{"compound": "GaAs", "system": "Fe interstitial (Feᵢ), charge +2, spin 2, about C3v symmetry, nucleus: Ga with 4 As at 2.44 to 2.51 Å, 5.12 Å from the atom with the most spin", "method": "HSE06", "remark": "the isotropic part lacks core polarization", "⁶⁹Ga principal hyperfine coupling constant (smallest in magnitude) [MHz]": -8.70, "intermediate-magnitude principal value of the ⁶⁹Ga hyperfine tensor [MHz]": -8.70, "largest-magnitude principal value of the ⁶⁹Ga hyperfine tensor [MHz]": -9.83}